LiBiTe2 in R-3m | r²SCAN+rVV10 | D_calc 6.68 g/cm^3 | decomposition energy (negative if stable) 6 meV atom⁻¹ | cohesive energy 2.90 eV per atom
CuTiO3 in P-1, gap: G0W0, wavelength: 193, period: 100, width: 30, height: 150 | Meep, on r²SCAN+U with the gap of VASP's G0W0 from r²SCAN | polarization extinction ratio (PER) of the wire grid at 193 nm 27.9 dB | pass-axis transmittance of the wire grid at 193 nm 31 %
TeSe2 in P-3 | r²SCAN+rVV10 | modulus of rigidity (G) 17 GPa | Young's modulus (Y) 41 GPa
CaAu2Ga8(116) in I4/mmm | DFT (PBEsol) | work function 4.35 eV
Mo6IrSi(111) in Pm-3 | DFT (PBEsol) | specific surface energy 3.22 J/m²
Sc5HfTi2N8 in P2/m | DFT (r2SCAN) | V/N 10.9 Å3/atom
Ti3Si2N6 in P-3m1 | DFT (r2SCAN) | smallest eigenvalue of the plasma frequency tensor 0.12 eV | ratio of the two largest principal plasma energies (smaller/larger) 1 | Q_LSP (−ε′/ε″) at 555 nm 0.00
Mn3Fe(011) in Pmmm | DFT (r2SCAN) | specific surface energy 2.17 J/m²
Hf3Nb7Cu4 in P4/mmm | DFT (r2SCAN) | D_calc 10.06 g/cm^3 | decomposition energy (negative if stable) 29 meV atom⁻¹ | cohesive energy 5.76 eV per atom | density of states at the Fermi level 1.06 per eV per atom
Ba2SmMoO6 in C2/m | r²SCAN+U (remark: 4f levels left out) | calculated band-gap energy 0.92 eV
SrCu2O3 in Cmmm | r²SCAN+U | D_calc 5.50 g/cm^3 | decomposition energy (negative if stable) 10 meV atom⁻¹
Li16Cu32GaGe3Si12 in Fmmm | DFT (r2SCAN) | B0 113 GPa
Y2ScIrS6 in P2_1/c | hybrid DFT (HSE06) | calculated band-gap energy 1.80 eV
Sb2TeSe2 in R-3m | HSE06+D3 | heat of formation -0.19 eV per atom
Cu2In3Sn(110) in Fmm2 | DFT (PBEsol) | specific surface energy 0.69 J/m²
LuIr3Si7 in R-3c | DFT (r2SCAN) | heat of formation -0.74 eV per atom